First-principles data

Crystal  Case  Functional  Remark  ⁶⁷Zn isotropic hyperfine interaction A_iso [MHz]  b(⁶⁷Zn) (hyperfine convention A∥ = a + 2b) [MHz]
wurtzite ZnO  Ag_{Zn} defect, charge 0, spin 1/2, about C3v symmetry, nucleus: Zn with 4 O at 1.96 to 2.00 Å, 3.26 Å from the atom with the most spin, mean of 3 alike  PBEsol on HSE06 geometries  the isotropic part lacks core polarization  -4.96  -0.93